- α-cristobalite SiO$_{2}$(101) surface with 4.9 single silanol groups per nm², C atom (in C6H18N3O3Zr; bonded to 2 H, N and O) of the adsorbed product of the step O-Zr(NMe2)3* + O3 → O-Zr(NMe2)2(NMeCH2-OOOH)* (earlier: Zr(NMe2)4 binds at O-H and loses NMe2 as HNMe2), surface concentration Γ = 0.61 nm⁻²: HSE06 ΔSCF on r2SCAN+rVV10 geometries (remark: its lab check passed, but had no case like this; the product may have lower forms) C 1s BE (vs. E$_{vac}$ of the adsorbate-free surface, one-point calibration to experiment) 292.78 eV